r2SCAN+rVV10 gives NaSiTe₂ (P1̄, No. 2) a shear modulus of elasticity of 12 GPa and a Young's modulus of elasticity of 29 GPa.
r²SCAN predicts that BaSrZrNbO₆ (R3̄, No. 148) has a magnetization M of 0.00 Bohr magnetons per atom.
r²SCAN gives Mg₂BeZn₃P₄ (P3̄m1, No. 164) a cell volume per atom of 16.6 Å³ per atom.
r²SCAN gives the (100) facet of double perovskite Sr₂NdTaO₆ (remark: on (100), next to Nd and O) a r²SCAN co-adsorption energy of adjacent H₂ fragments of -0.52 eV.
GGA-PBEsol predicts that RuOs (Pmma, No. 51) has a magnetization M of 0.00 Bohr magnetons per atom.
r2SCAN+rVV10 predicts that Cu3AuI4 (P-43m) has a heat of formation of -0.08 eV atom⁻¹.
r²SCAN predicts that the (100) facet of Ni₈PdPt₃Ir₄O₃₂ (P2, No. 3) has a γ_surf of 1.35 J/m2.
r²SCAN gives the (102) surface of ThTcGaH2 (Cmcm) a γ_surf of 1.28 J/m2.